Crystal & Space group & Functional & Remark & Enthalpy of formation [eV per atom] \\
\hline
CoNi2Ru & I4/mmm & r2SCAN & - & 0.2 \\
Lu$_{3}$S$_{4}$ & C2/m & r²SCAN+SOC & doubtful: it includes the strain energy of another functional's geometry & -2.3 \\
InGaAl4P6 & P3m1 & PET-MAD-S 1.6 (machine-learned potential) & - & -0.6 \\
ordered Cd$_{0.75}$Zn$_{0.25}$Se & Cm & HSE06 & - & -0.8 \\
SrZnPt$_{2}$Sn & I$\bar{4}$m2 & PET-MAD-S 1.6 (machine-learned potential) & - & -0.8 \\
Be$_{3}$CdS$_{2}$Se$_{2}$ & R3m & HSE06 & doubtful: it includes the strain energy of another functional's geometry & -0.9 \\
BaLaN & P4/nmm & SevenNet-l3i5 (machine-learned potential) & doubtful: it relaxed to a cell whose proportions differ from the given one's by over 8% & -0.8 \\
Rb$_{2}$LaBiTe$_{2}$S$_{2}$ & P2/m & vdW-DF3-opt1 & - & -1.2 \\
LiAl$_{2}$S$_{3}$I & Cm & PET-MAD-S 1.6 (machine-learned potential) & - & -1.3 \\
Hf4Ru & I4/m & PBEsol & - & -0.3 \\
Pb3SrNb2O9 & P-3m1 & r2SCAN & - & -2.3 \\
Y$_{2}$PtAu & Fm$\bar{3}$m & LAK & - & -1.1 \\
Sc$_{3}$C$_{2}$ & P$\bar{3}$m1 & OFR2 & - & -0.6 \\
NbCu$_{2}$ & Immm & r2SCAN & - & 0.1 \\
NaGeN & P6$_{3}$mc & r2SCAN & - & -0.3 \\
Li$_{4}$AuCl$_{3}$ & Pm$\bar{3}$m & AM05 & - & -1.3 \\